Calculated properties

Calculations on a (110) slab of L10 PdCd (film thickness 4.2 Å) with GGA-PBEsol yield a near-Fermi-level density of states (DOS, window half-width ≈ 0.2 eV) of 0.377 states/eV per atom. Calculations on a (0001) slab of Fe-Al compound Fe₂Al (~10 Å thick ({111} of the parent cubic lattice), outermost Fe replaced by Co) with mBEEF yield a near-Fermi-level density of states (DOS, window half-width ≈ 0.2 eV) of 0.544 states/eV per atom, a spin polarization near the Fermi level of -13.35 % and a largest atomic spin magnetic moment of 2.551 Bohr magnetons. Calculations on a (112̄0) slab of hexagonal calcium platinum phosphide (CaPtP) (space group P6₃/mmc, #194) (film thickness 8.0 Å) with HSE yield a near-Fermi-level density of states (DOS, window half-width ≈ 0.2 eV) of 0.429 states/eV per atom. With r2SCAN+D4, we obtain for Mg4CuO5 (space group I4/mmm) a near-Fermi-level density of states (DOS, window half-width ≈ 0.2 eV) of 0.097 states/eV per atom, a spin polarization near the Fermi level of -96.17 % and a largest atomic spin magnetic moment of 0.650 Bohr magnetons. With r²SCAN, we obtain for a (010) slab of orthorhombic Mo-Ag compound Mo₆Ag (space group Fmmm, #69) (film thickness 8.8 Å) a near-Fermi-level density of states (DOS, window half-width ≈ 0.2 eV) of 0.857 states/eV per atom. With DFT-LDA, we obtain for a (100) slab of tetragonal strontium cobalt tungsten oxide (Sr₂CoWO₆) (space group I4/m, #87) (film thickness 8.3 Å) (remark: not the ground state) a near-Fermi-level density of states (DOS, window half-width ≈ 0.2 eV) of 0.465 states/eV per atom, a spin polarization near the Fermi level of -99.77 % and a largest atomic spin magnetic moment of 2.523 Bohr magnetons. With r²SCAN, we obtain for the (100) surface of WRh (space group Pmma) (6.6 Å film) a near-Fermi-level density of states (DOS, window half-width ≈ 0.2 eV) of 0.941 states/eV per atom. With HSE12s, we obtain for a (100) slab of monoclinic Nb-Pt-Ni compound NbPt₆Ni₂ (space group C2/m, #12) (film thickness 11.0 Å) a near-Fermi-level density of states (DOS, window half-width ≈ 0.2 eV) of 0.506 states/eV per atom.